Zr8C2N (C2/m, monoclinic), (100) slab
functional: r²SCAN+rVV10
surface energy γ: 1.96 J m-2

Ba3Pd8Hg (R3m), (10-14) surface
functional: DFT-r2SCAN
surface energy γ: 0.96 J m-2

SnCl2 (P-3m1), (10-12) surface
functional: r²SCAN+rVV10
remark: perhaps lowered by a distortion
surface energy γ: 0.08 J m-2

ordered GaSe0.5S0.5 (Pmn21, orthorhombic), (011) slab
functional: r²SCAN+rVV10
surface energy γ: 0.49 J m-2

ordered Hf1.5Ti0.5N (Amm2, orthorhombic), (120) slab
functional: DFT-r2SCAN
surface energy γ: 2.20 J m-2

CaAg3HfTa3O12 (R3c, rhombohedral), (10-14) slab
functional: DFT-r2SCAN
surface energy γ: 1.17 J m-2

MgCu3 (R-3m, rhombohedral), (01-12) slab
functional: DFT-r2SCAN
surface energy γ: 1.43 J m-2

MgB2C2 (Cmce, orthorhombic), (112) slab
functional: DFT-r2SCAN
surface energy γ: 1.87 J m-2

γ-Ca3(PO4)2, (11-26) slab
functional: DFT-r2SCAN
surface energy γ: 0.84 J m-2

ReAu5Bi3Sb9 (P-3, trigonal), (20-21) slab
functional: DFT-r2SCAN
surface energy γ: 0.56 J m-2

BaAc2O4 (R-3m, rhombohedral), (01-12) slab
functional: r²SCAN+rVV10
surface energy γ: 0.93 J m-2

ScZr2Ge3 (Cmcm, orthorhombic), (010) slab
functional: DFT-r2SCAN
surface energy γ: 1.18 J m-2

Ca3Hf5Zr2N10 (R-3m), (0001) surface
functional: DFT-r2SCAN
surface energy γ: 1.73 J m-2

BaCdH4 (Pnma, orthorhombic), (001) slab
functional: DFT-r2SCAN
surface energy γ: 0.34 J m-2

Ta4Mo2Ni16Ge7 (I4/mmm), (101) surface, no spin
functional: DFT-r2SCAN
surface energy γ: 1.94 J m-2

LiC2 (P6/mmm, hexagonal), (0001) slab
functional: DFT-r2SCAN
remark: perhaps lowered by a distortion
surface energy γ: 0.38 J m-2

AcGaO3 (Imma), (001) surface
functional: DFT-r2SCAN
surface energy γ: 1.42 J m-2

CdZn2Sn3N6 (I-4), (100) surface
functional: r²SCAN+rVV10
surface energy γ: 1.62 J m-2

MgIn2S4 (Fd-3m, cubic), (100) slab
functional: r²SCAN+rVV10
remark: may be polar
surface energy γ: 0.84 J m-2

CeZr2N4 (C2/m), (101) surface
functional: DFT-r2SCAN
surface energy γ: 1.40 J m-2

ordered Sn0.1Si0.9 (P21, monoclinic), (10-2) slab
functional: DFT-r2SCAN
surface energy γ: 1.25 J m-2

Sn5As6 (P-3m1, trigonal), (01-14) slab
functional: DFT-r2SCAN
surface energy γ: 0.34 J m-2

Zr3Ru2OsB3 (Amm2, orthorhombic), (011) slab
functional: DFT-r2SCAN
surface energy γ: 2.82 J m-2

Th2O2S (I4/mmm), (107) surface
functional: DFT-r2SCAN
surface energy γ: 0.40 J m-2